Q: What does transition-state theory on HSE06-D3(BJ)//r²SCAN+rVV10 give for the reaction [C11H19O2]* + Hf(NMe2)4 → NMe2* + [C11H19O2]Hf(NMe2)3* (Hf(NMe2)4 = tetrakis(dimethylamido)hafnium) at a full inhibitor layer of 2,2,6,6-tetramethyl-3,5-heptanedione (enol) (bound by Hthd + OH* → C11H19O2* + H2O; 1.4 per nm²), less one molecule per cell, on OH-terminated amorphous SiO2 (4.1 OH nm⁻²) (in-plane cell area 1.45 nm², pressure of the gas 10 Pa) (remark: not checked against measurements; from a constrained structure, not a true saddle; one patch of a glass that a learned potential made; the slab has a lower form; with estimated vibrations)?
A: The log10 of the rate constant from the adsorbed state in s⁻¹ at 250 °C is -8.9.

Task: estimate the r²SCAN+rVV10 result for the reaction Ru(tmm)(CO)3 → Ru(tmm)(CO)3* (between the inhibitors; Ru(tmm)(CO)3 = tricarbonyl(trimethylenemethane)ruthenium) at a full inhibitor layer of thiophene (bound by thiophene → C4H4S*; 2.5 per nm²), less one molecule per cell, on bare Ru(0001) (1.57 nm² cell) (remark: not checked against measurements).
Answer: adsorbed-product state energy with respect to the isolated reactants -1.92 eV